Calculated properties

tetragonal SrCoCuGe2 in I-4m2, #119, keeping the SrPdCuGe2 lattice by vdW-DF-cx => electronic density of states near the Fermi level (within about 0.2 eV) 0.801 states/eV per atom, spin polarisation near the Fermi level -29.08 %, highest spin moment of any atom 0.828 Bohr magnetons
OsReO6, nanosheet by GGA-PBEsol => electronic density of states near the Fermi level (within about 0.2 eV) 0.416 states/eV per atom, spin polarisation near the Fermi level 8.64 %, highest spin moment of any atom 0.551 Bohr magnetons
orthorhombic Ca4Ni4AlCd in Pmmm, #47, keeping the Ca4Pt4AlCd lattice by GGA-PBEsol (remark: doubtful) => electronic density of states near the Fermi level (within about 0.2 eV) 0.531 states/eV per atom
tetragonal Ti7Mo in P4/mmm, #123 by HSE => electronic density of states near the Fermi level (within about 0.2 eV) 1.228 states/eV per atom